DFT results

1. C₁₉H₁₈O (Cc): r2SCAN+rVV10 average Bader volume per C atom 10.6 Å³, average Bader volume per H atom 6.7 Å³, average Bader volume per O atom 18.9 Å³
2. Ge₂Mg (R3̄m): r²SCAN average Bader volume per Mg atom 6.9 Å³, average Bader volume per Ge atom 27.7 Å³
3. AlBaCu₂Ga₂ (Cmcm): r²SCAN average Bader volume per Ba atom 25.7 Å³, average Bader volume per Cu atom 16.5 Å³, average Bader volume per Ga atom 20.2 Å³, average Bader volume per Al atom 13.1 Å³
4. Mn₃Ni₂Y (Cmmm): r²SCAN average Bader volume per Y atom 15.5 Å³, average Bader volume per Mn atom 15.3 Å³, average Bader volume per Ni atom 16.3 Å³
5. Fe2PaTiO6 (P1): r2SCAN+U average Bader volume per Fe atom 9.9 Å³, average Bader volume per Pa atom 15.6 Å³, average Bader volume per Ti atom 8.4 Å³, average Bader volume per O atom 12.9 Å³
6. Ca₃Ga₂P₄ (C2/c): r²SCAN average Bader volume per Ca atom 14.2 Å³, average Bader volume per Ga atom 14.6 Å³, average Bader volume per P atom 32.2 Å³
7. K₂HfF₆ (potassium hexafluorohafnate) (C2/c): r²SCAN average Bader volume per K atom 18.1 Å³, average Bader volume per Hf atom 9.2 Å³, average Bader volume per F atom 13.8 Å³
8. AlGeSe (R-3m): r2SCAN+rVV10 average Bader volume per Al atom 7.8 Å³, average Bader volume per Ge atom 25.9 Å³, average Bader volume per Se atom 38.9 Å³
9. Cl₈Sn₂TlY (P1̄): r2SCAN+rVV10 average Bader volume per Tl atom 32.5 Å³, average Bader volume per Y atom 14.2 Å³, average Bader volume per Sn atom 25.4 Å³, average Bader volume per Cl atom 31.8 Å³
10. Au₅Pt₅Sr₂ (Pmmm): r²SCAN average Bader volume per Sr atom 17.8 Å³, average Bader volume per Pt atom 20.8 Å³, average Bader volume per Au atom 19.8 Å³
11. HfZr2NiAg2Al3 (Amm2): r²SCAN average Bader volume per Hf atom 15.5 Å³, average Bader volume per Zr atom 15.4 Å³, average Bader volume per Ni atom 24.1 Å³, average Bader volume per Ag atom 26.5 Å³, average Bader volume per Al atom 11.7 Å³
12. Bi₂Cs₂Gd₂S (I4/mmm): r2SCAN+rVV10 average Bader volume per Cs atom 43.9 Å³, average Bader volume per Gd atom 20.1 Å³, average Bader volume per Bi atom 58.9 Å³, average Bader volume per S atom 28.0 Å³